First-principles data

| Crystal | Space group | Functional | Result |
|---|---|---|---|
| K2ZnSn | Cmcm | r²SCAN | electron effective mass 0.80 m₀ |
| IrPd2In4 | I4/mmm | r²SCAN | average QTAIM charge of Ir -1.08 e; average QTAIM charge of Pd -0.67 e; average QTAIM charge of In 0.60 e |